DFT results

ordered Cs0.75Li0.25F (Pm-3m) / r2SCAN+D4 (remark: doubtful: it includes the strain energy of another functional's geometry) / E_mix (ref. LiF and CsF, both Fm-3m): 303.2 meV per atom